La6Rh5(010) slab (Pnnm) by DFT-r2SCAN → surface formation energy 1.0 J/m²
NiPd2Si3 (Pnma), (111) surface, no spin by DFT-r2SCAN → surface formation energy 1.5 J/m²
InCl(111) slab (P4/nmm) by r2SCAN+rVV10 → surface formation energy 0.3 J/m²
CsSnCl3(120) slab (Pnma) by r2SCAN+rVV10 → surface formation energy 0.2 J/m²
Sc5ZrC4(001) slab (C2/m) by DFT-r2SCAN → surface formation energy 1.4 J/m²
Be4PoTe3(110) slab (I-42m) by r2SCAN+rVV10 → surface formation energy 0.6 J/m²
spinel AlV2O4(310) slab (Fd-3m) by DFT-r2SCAN → surface formation energy 2.0 J/m²
Th3P4-type Hf3N4(321) slab by DFT-PBEsol → surface formation energy 2.2 J/m²